Computed values

Within HSE06@PBE, KAgBr₂ (#123) ((1+1) SL) is found to have a calculated band gap of 2.32 eV. Within HSE, Hf₂InC (#166) is found to have a calculated band gap of 0.00 eV. Experimentally, Hf2InC (211 MAX phase, P63/mmc) has a band gap of 0 eV (a metal, no gap). Sc₄InGaS₂ (#164) ((2+2) SL) was studied in rSCAN, where its calculated band gap equals 0.00 eV. AgCu₃Au₃In (#156) ((2+2) SL) was studied in r²SCAN, where its calculated band gap equals 0.00 eV.